Calculated properties

## La5S7 (C2/m)
r2SCAN results
bulk modulus: 69 GPa